Computed values

1. MgLa2MnO6 (space group R-3): hybrid DFT (HSE06) net moment 0.30 μB per atom
2. tetragonal FeNi2Ga (space group P4/mmm, tetragonal), at 5 GPa: HSEsol net moment 0.99 μB per atom [measured: FeNi2Ga (orthorhombic martensite) at ambient pressure: saturation moment per atom = 0.792 μB (5 K)]
3. monoclinic Hf2TiCrN4 (space group P2/m, monoclinic): hybrid DFT (HSE06) net moment 0.21 μB per atom
4. cubic MnCu4In (space group F-43m, cubic), spins parallel: DFT (r2SCAN) net moment 0.69 μB per atom
5. orthorhombic MnRhNiIn (space group Pmmm, orthorhombic): DFT (r2SCAN) net moment 1.21 μB per atom
6. tetragonal GdCoIn5 (space group P4/mmm, tetragonal): DFT (PBEsol) net moment 0.99 μB per atom
7. tetragonal Ni5LiP (space group P4/mmm, tetragonal), +4.5% uniaxial strain along [110], other dimensions held: r2SCAN+rVV10 net moment 0.17 μB per atom
8. tetragonal Ni8Cd (space group I4/mmm, tetragonal): DFT (PBEsol) net moment 0.43 μB per atom
9. monoclinic CeAs5 (space group P2_1/m, monoclinic), at 3 GPa: DFT (r2SCAN) net moment 0.12 μB per atom
10. tetragonal Mn4FePtNi4 (space group P4mm, tetragonal), +1.6% biaxial strain in the (001) plane: AM05 net moment 1.93 μB per atom
11. V2ZrCo3 (space group P4/mmm): PBEsol+SOC net moment 0.24 μB per atom
12. orthorhombic MnCo5Tl6 (space group Cmmm, orthorhombic), -1% biaxial strain in the (001) plane: DFT (PBEsol) net moment 0.61 μB per atom
13. LiCrSe2 (space group R-3m): DFT (LDA) net moment 0.75 μB per atom
14. tetragonal VHfS4 (space group I-4, tetragonal), spins alternating (110) planes: MS-B86bl net moment 0.00 μB per atom
15. TaRuCoGa (space group P-42m): SOGGA net moment 0.20 μB per atom
16. monoclinic MnPdSeS3 (space group Cm, monoclinic), +1.6% uniaxial strain along [010], other dimensions held: hybrid DFT (HSE06) net moment 0.50 μB per atom